Calculated properties

With HSE06, we obtain for interstitial F next to interstitial F in InGaZnO4 (space group P2/m) (with its cations ordered, in its lowest form at each charge) (remark: not checked against measurements) an ε(0/-2) − E_VBM at ΔV/V = -1.5% (hydrostatic) of 1.950 eV, an ε(0/-2) − E_VBM at ΔV/V = +1.5% (hydrostatic) of 2.022 eV, an ε(0/-2) − E_VBM at -2% biaxial (001) strain of 2.108 eV, an ε(0/-2) − E_VBM at +2% biaxial (001) strain of 1.834 eV, a thermodynamic transition level ε(0/-2) relative to the valence band maximum, uniaxial stress along [100] giving -1% strain of 2.014 eV and a thermodynamic transition level ε(0/-2) relative to the valence band maximum, uniaxial stress along [100] giving +1% strain of 1.967 eV.